Computed values

[DFT (r2SCAN)] (013)-oriented LaMgAl surface (space group Imma): surface energy γ = 1.1 J/m²